First-principles data

We ran scalar-relativistic r2SCAN on an isolated pair of neutral Be and Te atoms (lowest electronic state found, spin-unrestricted) and found that its expectation value of S² (1.5 Å apart) is 0.00, its expectation value of S² (1.6 Å apart) is 0.00, its expectation value of S² (1.8 Å apart) is 0.00 and its expectation value of S² (2 Å apart) is 0.00.
We ran PBE0-D3(BJ)//ωB97X-D3(BJ) on gaseous W(NtBu)2 (name: bis(tert-butylimido)tungsten) and found that its electronic energy of the triplet relative to the singlet is 0.28 eV.
We ran HSE06 on r2SCAN geometries on an O atom (bonded to 1 In, 1 Ga and 2 Zn at 1.93 to 2.11 Å) in a-InGaZnO (In:Ga:Zn = 2:1:2) (non-defective cell, melt-quench realization 3) (remark: such values missed their lab check; a learned potential made the glass) and found that its quadrupole coupling C_Q of ¹⁷O is 2.23 MHz.
We ran scalar-relativistic r2SCAN on an isolated neutral Cl–Sr atom pair (unrestricted formalism, lowest electronic state obtained) and found that its expectation value of S² (0.5 Å apart) is 0.75, its expectation value of S² (0.6 Å apart) is 0.75, its expectation value of S² (0.7 Å apart) is 0.75, its expectation value of S² (0.8 Å apart) is 0.75, its expectation value of S² (0.9 Å apart) is 0.75 and its expectation value of S² (1 Å apart) is 3.75.
When an In atom (bonded to 4 O; 3.89 Å from the defect) at interstitial H (charge -1; as a hydroxyl; nearest metals Zn at 2.5 Å, Ga at 2.6 Å, Zn at 2.6 Å, Zn at 2.6 Å and In at 2.7 Å) in a-InGaZnO (In:Ga:Zn = 3:1:2) is calculated with r2SCAN meta-GGA (remark: not checked against measurements; a learned potential made the glass; it may ionize in a larger cell; metals trap two of the electrons, and in HSE06 such forms are almost never as stable as charge +1; includes a lasting rearrangement of the glass; without the cell's charged background, about 0.2 eV higher per unit of positive charge; with the core hole its sign may differ), the initial-state In 1s binding-energy shift (relative to its element's mean in the defect-free film) is 0.41 eV and the initial-state In 1s binding-energy shift (relative to the same atom without the defect) is -0.09 eV.
When a substrate-free film of 6 cation layers cut parallel to (10-10) from a wurtzite-type GaN crystal (P63mc) (2×1 in-plane cell, uptake of 2 H2O per face per 33 Å²) is calculated with one-shot HSE06 on r2SCAN+rVV10 orbitals and geometries (remark: not checked against measurements; sensitive to the arrangement of H; the k-mesh can miss a band edge), the electron affinity (from the bulk band edge, mean of both faces) is 3.82 eV.
When SiO adsorbed on Mo(110) precovered with 10.7 O per nm² (1.12 nm² cell) is calculated with optB88-vdW//rev-vdW-DF2 (remark: the same calculation in rev-vdW-DF2 missed its lab check on clean surfaces; the layer has a lower arrangement that the search missed), the adsorption energy (negative if bound) is -2.65 eV and the change in adsorption energy from the clean surface (positive if weaker) is 0.60 eV.
We ran r2SCAN meta-GGA on an O atom (bonded to 3 Ga; 2.78 Å from the defect) at an O vacancy holding two H (charge 0; as two H on metals; the missing O was bonded to 3 Ga; nearest metals Ga at 1.9 Å, Ga at 2.0 Å, Ga at 2.4 Å, Ga at 3.3 Å and Ga at 3.4 Å) in gallium zinc oxide (amorphous, 2 Ga per 1 Zn) (remark: not checked against measurements; a learned potential made the glass; with the core hole its sign may differ) and found that its initial-state O 1s binding-energy shift (relative to its element's mean in the defect-free film) is 0.07 eV and its initial-state O 1s binding-energy shift (relative to the same atom without the defect) is -0.05 eV.
When a free-standing 0.64 nm thick (100) film of TiN [Fm-3m] (3 atomic layers) is calculated with RPBE on rescaled r2SCAN geometries, the density of states at the Fermi level is 0.406 states/(eV atom).
When substitutional Cr (CrIr) in face-centered cubic Ir is calculated with r2SCAN meta-GGA, the local moment on the solute is 2.2 μB and the change in the total moment from the defect is 1.1 μB.
We ran r2SCAN meta-GGA on a peroxo species hosting self-trapped holes (charge state +2) in amorphous In-Ga-Zn-O (cation composition 1:1:2) (on atoms within a few Å of an O site at the top of the valence band, originally bonded to Zn at 1.93 Å, In at 2.13 Å, Zn at 2.15 Å, In at 2.45 Å) (remark: a learned potential made the glass; not checked against measurements, and a related check on crystals missed; one site in one model; includes a lasting rearrangement of the glass; the holes would rather be in the valence band) and found that its transition level below conduction band (+2/0) is 1.78 eV and its transition level above valence band (+2/0) is -0.41 eV.
We ran ωB97M-V//r2SCAN+rVV10 on the reaction CH3* → CH2* + H* (decomposition of an adsorbed fragment; the group's H moves to a surface Si atom that is two bonds from its site) at two neighbouring top atoms (Si-CH3 and bare Si) on otherwise H-covered 4H-SiC(0001) (0.98 nm² cell) (remark: r2SCAN+rVV10 missed its lab check on barriers) and found that its activation barrier is 1.48 eV and its reverse barrier is 1.00 eV.
When the etch step (*Si)2(*SiH)SiF + HF(g) + H2O(g) → (*Si)2SiF2 + *SiH2 + H2O(g) (HF breaking the Si-Si dimer bond, with H2O as the proton's relay; biaxially strained by +2%) on (2×1) Si(100) with one hydrogen atom chemisorbed on each atom of the surface dimers (in-plane cell area of 1.23 nm²) is calculated with HSE06-D3(BJ)//r2SCAN+rVV10 with a ωB97M-V cluster correction (remark: not checked against measurements), the co-adsorption energy of both molecules before reaction (negative if bound) is -0.73 eV, the reaction energy (from the separated reactants to the separated products) is -1.66 eV, the reaction energy (from the separated reactants to the adsorbed products, before desorption) is -1.87 eV and the desorption energy of the gaseous product is 0.21 eV.
We ran ωB97M-V/SMD//B3LYP-D4 on the first transition state of Si-N bond breaking in the wet etching of SiCN by aqueous HF2⁻ (cluster model Si(CH3)(NH2)2-NHSiH3) (3 further explicit waters, etchant at 1 mol/L, associative path; at this point: Si-F forms) and found that its Si-N Wiberg bond order (bond to the leaving group) is 0.82, its intrinsic atomic orbital charge on the central Si is 1.68 e, its intrinsic atomic orbital charge on the leaving N is -1.17 e and its Si-F Wiberg bond order (forming bond) is 0.15.
We ran ωB97M-V/SMD//B3LYP-D4 on the aqueous cleavage of the Si-O bond of Si(CH3)(OH)2-OH (a cluster model of a low-k organosilicate) by HF (3 further explicit waters, etchant at 1 mol/L, associative path) (remark: this method missed its lab check) and found that its electronic energy of the reactant complex relative to the separated reactants is -35.0 kJ/mol, its electronic energy of the first transition state relative to the separated reactants (Si-F forms and H transfer) is 14.1 kJ/mol, its electronic energy of the first intermediate relative to the separated reactants (adduct) is -4.0 kJ/mol, its electronic energy of the second transition state relative to the separated reactants (2 H transfers) is 3.0 kJ/mol, its electronic energy of the second intermediate relative to the separated reactants (adduct) is -34.6 kJ/mol and its electronic energy of the third intermediate relative to the separated reactants (adduct) is -37.2 kJ/mol.
We ran rev-vdW-DF2 on the fragmentation of adsorbed SiBr3N(CH3)2 into N(CH3)2 and SiBr3 adspecies on Si-terminated t-WSi2(112) (remark: this method missed its lab check; the saddle is mainly another motion than the bond's breaking; further bonds break past the saddle) and found that its activation barrier from the adsorbed reactant is 0.75 eV and its energy of the transition state relative to the gas-phase reactant is -0.30 eV.